{"formula": "YF3(010) with one added YF3 unit", "case": "reaction Y* + 3 F* + 2 Al(CH3)3(g) → YF(CH3)2(g) + 2 AlF(CH3)2(g) at the added Y atom (originally bonded to 6 F), 1.66 nm² cell", "xc": "RPBE//r2SCAN+rVV10", "remark": "r2SCAN+rVV10 missed its lab check on which materials etch", "overall reaction energy per atom removed [eV]": 3.13}
{"formula": "β-Ga2O3", "sg": "C2/m", "case": "Ca on Ga's site next to a vacancy of O, charge 0, spin 1/2, on the O site with 3 Ga at a mean 1.91 Å and the Ga site with 6 O at a mean 2.00 Å, about C1 symmetry, nucleus: O with 3 Ga at 1.83 to 1.95 Å, 1.83 Å from the atom with the most spin", "xc": "DFT-HSE06", "remark": "this charge is never the stable one", "a_iso(¹⁷O) [MHz]": -49.5, "anisotropic part b of the ¹⁷O hyperfine interaction (A∥ = a_iso + 2b) [MHz]": -10.8, "¹⁷O CQ [MHz]": 6.71, "asymmetry parameter of the electric-field-gradient (EFG) tensor": 0.12, "Voronoi atomic spin population ρ [electrons]": 0.066, "site-projected net spin of s character (PAW sphere) [electrons]": 0.006}